{"compound": "monoclinic HfO₂", "space_group": "P2₁/c, #14", "system": "complex of an Al atom occupying a Hf lattice site and a Si atom occupying a Hf lattice site, charge 0, spin 1/2, about C1 symmetry, nucleus: O with 1 Si at 1.66 Å and 2 Hf at 2.19 to 2.71 Å, 2.13 Å from the atom with the most spin", "method": "HSE06 hybrid DFT", "remark": "a lower, rearranged state exists", "¹⁷O isotropic hyperfine coupling constant [MHz]": -69.6, "electron–nuclear dipolar coupling constant T for ¹⁷O (A∥ = A_iso + 2T) [MHz]": -60.3, "CQ(¹⁷O) [MHz]": 5.75, "quadrupole asymmetry parameter": 0.33, "spin-up minus spin-down electron count in the atom's Voronoi cell [electrons]": 0.359, "site-projected net spin of s character (PAW sphere) [electrons]": 0.011}
{"compound": "*CHCHCHC → *CCHCHC + *H over Ir(100)", "method": "optB88-vdW//rev-vdW-DF2", "remark": "the same calculation in rev-vdW-DF2 missed its lab check", "activation energy from the adsorbed reactant [eV]": 0.61}
{"compound": "β-Si₃N₄ (0001) facet functionalized with OH at 6.0/nm² and NH at 6.0/nm²", "system": "C atom (bonded to 2 H, C and Ga; one of 3 alike) of intact adsorbed GaEt3, θ = 0.67 nm⁻²", "method": "HSE06 ΔSCF on r²SCAN+rVV10 geometries", "remark": "its lab check passed, but had no case like this; the surface is metastable, as it has a lower form", "C 1s core-level binding energy (CLBE, from the surface's pre-adsorption vacuum level, aligned to one measured peak) [eV]": 288.63}
{"compound": "gaseous GePhCl3", "system": "name: trichloro(phenyl)germane", "method": "G0W0@ωB97X-D3(BJ)//ωB97X-D3(BJ)", "IE of occupied level 13, numbered from the top with degenerate levels merged [eV]": 16.0, "IE of occupied level 14, numbered from the top with degenerate levels merged [eV]": 17.3, "IE of occupied level 15, numbered from the top with degenerate levels merged [eV]": 18.3}